Compound & Space group & Case & Method & Result \\
\hline
Zn$_{2}$TaTi$_{2}$ & I4/mmm & - & DFT (r2SCAN) & maximum integrated spin magnetization within an atomic sphere 0.55 μ_B \\
Fe$_{4}$MnBi$_{5}$O$_{15}$ & P1 & - & r2SCAN+U & m$_{h}$* at 14° from [110] 4.5 mₑ; m$_{h}$* at 16° from [1$\bar{1}$0] 17 mₑ \\
HgSb$_{2}$ & Cmcm & - & r2SCAN+rVV10 & plasma frequency ω$_{p}$ 6.19 eV; rms band velocity at the Fermi level 10.7 ×10⁵ m/s; bulk resistivity × electron mean free path 15.2 ×10⁻¹⁶ Ω m²; lowest Drude plasma frequency 3.45 eV; ħω_p (max) 9.50 eV; product of bulk resistivity and mean free path (ρ$_{0λ}$) along the optimal axis 7.23 ×10⁻¹⁶ Ω m² \\
Al$_{3}$EuCaO$_{7}$ & P2$_{1}$ & 151Eu Mössbauer effect & DFT (r2SCAN) & isomeric shift of Eu referred to EuF$_{3}$ 0.8 mm/s \\